Computed values

Crystal  Case  Functional  Remark  Harmonic wavenumber (intensity-weighted mean) [cm-1]
α-cristobalite SiO2(101) with 4.9 single silanols per nm²  band of the rock of CH3 bonded to Si (the higher in wavenumber of 2 such; 2 modes per cell) at the reacting site after the step O-H* + SiMe3(NEt2) → O-SiMe2(NEt2)* + CH4, 1.6 nm² cell  DFT (PBEsol)  such values missed their lab check in r2SCAN+rVV10; the product may have lower forms  810